Within DFT (r2SCAN), ScGeNbO6 in C2/c, monoclinic is found to have a net magnetic moment μ of 0.00 μB/atom.